First-principles data

Calculations on Cd2Hg4Se3Te3 (space group No. 8) with hybrid DFT (HSE06) yield a calculated max. energy gap near E_F of 0.282 eV and a calculated E_LUMO − E_HOMO of 0.282 eV.
Calculations on SnGeHf2Br12 (space group No. 12) with r2SCAN+rVV10 yield a formation energy per atom of -1.45 eV atom⁻¹.
Calculations on Ge-site Ga (GaGe) (next to 4 Ni, 1 Pd and 4 Pt) in PdPtNi2Ge2 (space group No. 99) (1 in 8) with r2SCAN+SOC yield a DOS near E_F (about ±0.4 eV) of 0.217 states/eV per atom.
With r2SCAN+rVV10, we obtain for the (11-20) surface of Sc2SeS (space group R3m) (7.3 Å film) a surface energy σ of 1.35 J/m².